First-principles data

A neutral O interstitial in MgCdIn4O8 [C2/m] (28-atom cell, from the pure elements) was studied in MACE-MPA-0 (machine-learned potential), where its defect formation energy equals 1.19 eV.
Cs₂CeBr₆ [P3̄m1, No. 164] was studied in MS2 (remark: doubtful: it includes the strain energy of another functional's geometry), where its energy of formation equals -1.91 eV/atom.
Within HSE06, a thin film exposing the (100) face of HfTaSi (around 11 Å in thickness, indices relative to the ordered structure's axes, outermost Ta exchanged for Zr) is found to have a work function of 3.83 eV.
Within PBEsol, a thin film exposing the (100) face of HfZrTa₂Si₂ (roughly 8 Å in thickness, outermost Ta sites occupied by Ti) is found to have a density of states within about 0.2 eV of the Fermi level of 1.042 states/eV per atom.